Simulation summary

A-site-ordered perovskite CaO₁₂Pd₃V₄; r²SCAN; bulk modulus: 237 GPa
Al₄Tc [No. 8]; r²SCAN; mean energy of a set of vacancies: 0.50 eV
SrRh2 [Fd-3m]; r²SCAN; density: 8.56 g/cm³; energy above competing phases: -56 meV/atom; cohesive energy: 4.50 eV/atom; states at Fermi level: 0.78 per eV per atom [lab value: density = 8.605 g/cm³ (Cu2Mg type (C15))]
KNaNbO₅Sm [No. 129], (001) face; r²SCAN (remark: 4f levels left out); ionization potential: 4.2 eV